compound; space group; functional; density [g/cc]; experiment
LaCoO3; Pnma, No. 62; r2SCAN+U; 6.85; LaCoO3 (perovskite, R-3c): density 7.3 g/cm³ (from unit-cell volume)